DFT results

According to PBEsol, SnInCu (space group F-43m) has a lowest q = 0 optical phonon frequency ν_opt (minus sign if imaginary) of 121.2 cm⁻¹.
At the PBEsol level, Fr2TlRhF6 (space group Fm-3m) shows a lowest q = 0 optical phonon frequency ν_opt (minus sign if imaginary) of 45.18 cm⁻¹.
According to PET-OMat-S (machine-learned potential), ZnIr5Ta4 (space group P4/mmm) has a lowest q = 0 optical phonon frequency ν_opt (minus sign if imaginary) of 41.36 cm⁻¹.
According to PBEsol, TiNi6Ge6 (space group P6/mmm) has a lowest q = 0 optical phonon frequency ν_opt (minus sign if imaginary) of -44.11 cm⁻¹.
According to MACE-MPA-0 (machine-learned potential), Mn2TaTi3 (space group P4/mmm) has a lowest q = 0 optical phonon frequency ν_opt (minus sign if imaginary) of 79.01 cm⁻¹.
According to PET-MAD-S 1.6+D3(BJ) (machine-learned potential), Ba3Se2Po (space group P-3m1) has a lowest q = 0 optical phonon frequency ν_opt (minus sign if imaginary) of 54.68 cm⁻¹.
According to rVV10, SnZrHf2S8 (space group C2/m) has a lowest q = 0 optical phonon frequency ν_opt (minus sign if imaginary) of 41.98 cm⁻¹.
At the PET-OMat-S (machine-learned potential) level, CrAu8 (space group I4/mmm) shows a lowest q = 0 optical phonon frequency ν_opt (minus sign if imaginary) of 57.36 cm⁻¹.
According to MACE-MPA-0 (machine-learned potential), Zr2Ta3C5 (space group I4/mmm) has a lowest q = 0 optical phonon frequency ν_opt (minus sign if imaginary) of 94.95 cm⁻¹.
At the PET-MAD-S 1.6 (machine-learned potential) level, Hf2CSe MAX phase shows a lowest q = 0 optical phonon frequency ν_opt (minus sign if imaginary) of 70.06 cm⁻¹.
At the PBEsol level, In2GaAlS6 (space group C2/c) shows a lowest q = 0 optical phonon frequency ν_opt (minus sign if imaginary) of 41.27 cm⁻¹.
At the PBEsol level, NiMgN (space group P4/mmm) shows a lowest q = 0 optical phonon frequency ν_opt (minus sign if imaginary) of 218.3 cm⁻¹.
According to PET-MAD-S 1.6 (machine-learned potential), GeSi8C (space group R3m) has a lowest q = 0 optical phonon frequency ν_opt (minus sign if imaginary) of 75.20 cm⁻¹.
At the MACE-MPA-0 (machine-learned potential) level, RhTa2Zr2 (space group I4/mmm) shows a lowest q = 0 optical phonon frequency ν_opt (minus sign if imaginary) of 83.65 cm⁻¹.
According to PBEsol, MgScIrNi (space group F-43m) has a lowest q = 0 optical phonon frequency ν_opt (minus sign if imaginary) of 141.0 cm⁻¹.
At the PBEsol level, GaNiPtRh (space group F-43m) shows a lowest q = 0 optical phonon frequency ν_opt (minus sign if imaginary) of 134.1 cm⁻¹.